DFT results

melt-quenched amorphous Ga<sub>0.44</sub>Zn<sub>0.27</sub>Si<sub>0.16</sub>Sn<sub>0.13</sub>O<sub>x</sub> by r2SCAN meta-GGA (remark: a learned potential made the glass) → static dielectric constant 10.362
melt-quenched amorphous HfTaO<sub>x</sub> (Hf:Ta = 76:24) by r2SCAN meta-GGA (remark: a learned potential made the glass) → static dielectric constant 20.407
melt-quenched amorphous Si-B-Ca-O-N (cation ratio Si:B:Ca = 66:21:13, N/(N+O) = 0.16) by r2SCAN meta-GGA (remark: a learned potential made the glass) → static dielectric constant 5.581
melt-quenched amorphous germanium-selenium (10 at.% Ge and 90 at.% Se) by r2SCAN meta-GGA (remark: a learned potential made the glass) → static dielectric constant 7.798
melt-quenched amorphous Al-Si-Hf-O-N (cation ratio Al:Si:Hf = 60:22:18, N/(N+O) = 0.46) by r2SCAN meta-GGA (remark: a learned potential made the glass) → static dielectric constant 11.576
melt-quenched amorphous Hf-Zr-Al-O-N (cation ratio Hf:Zr:Al = 46:36:18, N/(N+O) = 0.13) by r2SCAN meta-GGA (remark: a learned potential made the glass) → static dielectric constant 20.673
melt-quenched amorphous zirconium silicon oxide (Si/(Zr+Si) = 0.33) by r2SCAN meta-GGA (remark: a learned potential made the glass) → static dielectric constant 14.827
amorphous Ge17In11Te46Se26 by r2SCAN meta-GGA (remark: a learned potential made the glass) → static dielectric constant 21.864
amorphous Ge30Te40Se30 by r2SCAN meta-GGA (remark: a learned potential made the glass) → static dielectric constant 16.336
melt-quenched amorphous Ge–Te–Se (30 at.% Ge, 38 at.% Te and 32 at.% Se) by r2SCAN meta-GGA (remark: a learned potential made the glass) → static dielectric constant 14.631
melt-quenched amorphous Hf-Sr-O-N (cation ratio Hf:Sr = 83:17, N/(N+O) = 0.43) by r2SCAN meta-GGA (remark: a learned potential made the glass) → static dielectric constant 20.139
amorphous Zr54Al46 oxynitride with 45% N by r2SCAN meta-GGA (remark: a learned potential made the glass) → static dielectric constant 20.694
melt-quenched amorphous Si-Zr-O-N (cation ratio Si:Zr = 81:19, N/(N+O) = 0.64) by r2SCAN meta-GGA (remark: a learned potential made the glass) → static dielectric constant 9.641
amorphous Si57Hf29Pb14 oxide by r2SCAN meta-GGA (remark: a learned potential made the glass) → static dielectric constant 8.687
melt-quenched amorphous Sn<sub>0.44</sub>In<sub>0.23</sub>Zn<sub>0.22</sub>Ga<sub>0.11</sub>O<sub>x</sub> by r2SCAN meta-GGA (remark: a learned potential made the glass) → static dielectric constant 15.579
amorphous Zr41Si26Al23Hf10 oxide by r2SCAN meta-GGA (remark: a learned potential made the glass) → static dielectric constant 13.148
amorphous Ge50Si50 oxide by r2SCAN meta-GGA (remark: a learned potential made the glass) → static dielectric constant 4.595
melt-quenched amorphous Al-Y-Si-Ba-O-N (cation ratio Al:Y:Si:Ba = 39:26:18:17, N/(N+O) = 0.41) by r2SCAN meta-GGA (remark: a learned potential made the glass) → static dielectric constant 12.863
amorphous Y56Si44 oxynitride with 5% N by r2SCAN meta-GGA (remark: a learned potential made the glass) → static dielectric constant 11.809
melt-quenched amorphous Ge–Te–Se (24 at.% Ge, 44 at.% Te and 32 at.% Se) by r2SCAN+rVV10 (remark: a learned potential made the glass) → static dielectric constant 16.2
melt-quenched amorphous ZrSiTaO<sub>x</sub> (Zr:Si:Ta = 80:10:10) by r2SCAN meta-GGA (remark: a learned potential made the glass) → static dielectric constant 21.589
amorphous Sn73W19In8 oxide by r2SCAN meta-GGA (remark: a learned potential made the glass) → static dielectric constant 12.253
melt-quenched amorphous Si-Al-O-N (cation ratio Si:Al = 82:18, N/(N+O) = 0.67) by r2SCAN meta-GGA (remark: a learned potential made the glass) → static dielectric constant 8.095
amorphous Ge23Se39Te38 by r2SCAN meta-GGA (remark: a learned potential made the glass) → static dielectric constant 13.681
melt-quenched amorphous Si<sub>0.6</sub>Zn<sub>0.4</sub>O<sub>x</sub> by r2SCAN meta-GGA (remark: a learned potential made the glass) → static dielectric constant 6.326
melt-quenched amorphous Al<sub>0.45</sub>Ti<sub>0.3</sub>Hf<sub>0.25</sub>O<sub>x</sub> by r2SCAN meta-GGA (remark: a learned potential made the glass) → static dielectric constant 15.333
melt-quenched amorphous tin silicon oxide (Si/(Sn+Si) = 0.23) by r2SCAN meta-GGA (remark: a learned potential made the glass) → static dielectric constant 12.193
amorphous Ta34Hf29Y24Ti13 oxide by r2SCAN meta-GGA (remark: a learned potential made the glass) → static dielectric constant 19.981
melt-quenched amorphous Al-Ba-B-O-N (cation ratio Al:Ba:B = 42:34:24, N/(N+O) = 0.11) by r2SCAN meta-GGA (remark: a learned potential made the glass) → static dielectric constant 11.178
melt-quenched amorphous Ge–Si–Sb–Se (12 at.% Ge, 28 at.% Si, 14 at.% Sb and 46 at.% Se) by r2SCAN meta-GGA (remark: a learned potential made the glass) → static dielectric constant 11.021
melt-quenched amorphous In-Sn-Zn-O (cation ratio In:Sn:Zn = 84:9:7) by r2SCAN meta-GGA (remark: a learned potential made the glass) → static dielectric constant 16.212
melt-quenched amorphous Si<sub>0.65</sub>Ge<sub>0.26</sub>P<sub>0.09</sub>O<sub>x</sub> by r2SCAN meta-GGA (remark: a learned potential made the glass) → static dielectric constant 4.291